Simulation summary

At the DFT-PBE level, MnF2 (space group P42/mnm) (on the lattice of NiF2) shows an average distance from each atom to its closest neighbor of 1.991 Å and an average distance from the Mn site to its 6 nearest neighbors of 2.031 Å.